First-principles data

SrNi2Sb2 (I4/mmm) by r2SCAN -> plasma frequency 4.64 eV, rms Fermi velocity 6.19 ×10⁵ m/s, resistivity times mean free path 14.5 ×10⁻¹⁶ Ω m², lowest plasma frequency 4.36 eV, highest plasma frequency 5.17 eV, resistivity times mean free path along best axis 12.8 ×10⁻¹⁶ Ω m²